Computed values

With GGA-PBEsol, we obtain for Nb<sub>5</sub>Ni [Cmmm] (under an applied pressure of 10 GPa) (remark: without LO-TO splitting) a highest optical phonon frequency at Γ of 275 cm⁻¹. With ωB97X, we obtain for Mg<sub>2</sub>ZnO<sub>3</sub> [P4/nmm] a calculated direct gap E<sub>g</sub>,dir of 10.06 eV. With GAM, we obtain for Li<sub>2</sub>GeSe<sub>2</sub>Te [Imm2] a hole conductivity effective mass (directional harmonic mean) of 0.539 m_e. Calculations on Al<sub>4</sub>N<sub>2</sub>PSb [Pm] (+1% [001] uniaxial strain) with LDA yield a mean density of states in a window of roughly ±0.2 eV centred on E<sub>F</sub> of 0.119 states/eV per atom, a ΔE vs. the undeformed cell of 0.692 meV per atom and a uniaxial stress (tension positive) of 1.275 GPa. Calculations on HfRu<sub>2</sub>Si<sub>2</sub> [I4/mmm] with HSE06 (remark: without LO-TO splitting) yield a highest optical phonon frequency at Γ of 522 cm⁻¹. Calculations on V4GaSn [P4/mmm] with r²SCAN yield a crystallographic density D<sub>x</sub> of 7.386 g/cm^3, an average nearest-neighbour interatomic distance of 2.599 Å, a cell parameter a of 3.194 Å, a lattice constant c of 8.644 Å and an average Sn-site bond length (10 nearest neighbors) of 2.816 Å. With HSE06, we obtain for CrP (chromium(III) phosphide) [I4<sub>1</sub>md] a calculated energy gap of 0.00 eV. Calculations on Rb<sub>2</sub>MnI<sub>4</sub> [I4/mmm] ((001) biaxial strain, ε = -2.25%) with PBEsol+SOC yield a magnetic moment of 0.00 Bohr magnetons per atom. With HSE06, we obtain for Ca<sub>2</sub>PdSe [R-3m] (remark: doubtful: the k-points may have missed a band edge, or a crossing of bands) a calculated energy gap of 0.56 eV. With r²SCAN, we obtain for Cd<sub>3</sub>SeTe<sub>2</sub> [Imm2] a cell parameter a of 4.543 Å, a b-axis length of 13.62 Å, a lattice constant c of 6.398 Å, a crystallographic density D<sub>x</sub> of 5.632 g/cm^3 and an average nearest-neighbour interatomic distance of 2.721 Å. Calculations on TiIrNiGe [I-4m2] with PET-OMat-S (machine-learned potential) yield an arithmetic mean of the Voigt and Reuss shear moduli of 53.56 GPa, an aggregate Young's modulus Y (VRH) of 147.4 GPa, an elastic stiffness constant C<sub>11</sub> of 232.3 GPa, an elastic stiffness constant C<sub>12</sub> of 198.0 GPa, an elastic stiffness constant C<sub>13</sub> of 158.4 GPa and an elastic stiffness constant C<sub>33</sub> of 299.0 GPa. Calculations on MgTiPdIn [P4mm] with GGA-PBEsol yield an E<sub>f</sub> of -0.40 eV/atom.